Simulation summary

The reaction Ru(CO)3(tmm·H)* + H2 → RuH(CO)3(tmm·H)* + H* (with that H on an atom that held the fragment) on amorphous SiO2 with 4.1 OH per nm², carrying the product of O-H* + Ru(tmm)(CO)3 → O-Ru(CO)3(tmm·H)* (1.45 nm² cell) was studied in r2SCAN+rVV10 (remark: one patch of a glass that a learned potential made; the slab has a lower form), where its Bader charge of the reacting O atom at the transition state equals -1.53 e and its Bader charge of the reacting Ru atom at the transition state equals 0.99 e.
Within r2SCAN+rVV10, the reaction O-H* + Mo(NtBu)2(NMe2)2 → O-Mo(NtBu)2(NMe2)* + HNMe2 (Mo(NtBu)2(NMe2)2 = bis(tert-butylimido)bis(dimethylamido)molybdenum) at a full inhibitor layer of acetylacetone (enol) (bound by Hacac + OH* → C5H7O2* + H2O; 3.6 per nm²), less one molecule per cell, on amorphous Al2O3 with 7.2 OH per nm² (1.11 nm² cell) (remark: one patch of a glass that a learned potential made; the slab has a lower form) is found to have a Bader charge of the reacting O atom at the transition state of -1.46 e, a Bader charge of the reacting H atom at the transition state of 0.53 e, a Bader charge of the reacting Mo atom at the transition state of 2.31 e and a Bader charge of the reacting N atom at the transition state of -1.20 e.